DFT results

[LDA+SOC] Mg2ZrTiO6 [R3, rhombohedral], +3% biaxial strain in the (11-20) plane: calculated band gap = 3.43 eV
[HSE06] BaCu3O4 [Cmmm, orthorhombic], -2.25% uniaxial strain along [100], other dimensions held (remark: doubtful): net magnetic moment = 0.12 μB/atom
[vdW-DF-cx] In2Ge2O7 [P4_32_12, tetragonal] (remark: doubtful: it includes the strain energy of another functional's geometry): formation energy = -1.67 eV/atom
[PBEsol] AsF3 [P6_3/mmc, hexagonal]: calculated band gap = 3.40 eV
[r²SCAN+rVV10] ordered GeSe0.75Te0.25 [R3m, rhombohedral] (remark: doubtful: it includes the strain energy of another functional's geometry): formation energy = 0.00 eV/atom
[LDA] Co2Ag3Al3 [P4/mmm, tetragonal], at 10 GPa: net magnetic moment = 0.03 μB/atom
[r2SCAN] Nb2Ge [I4/mcm, tetragonal]: volume = 17.0 Å³/atom
[r2SCAN] Ag5Li3 [P4/mmm, tetragonal], at 3 GPa: change in volume = -6.798 %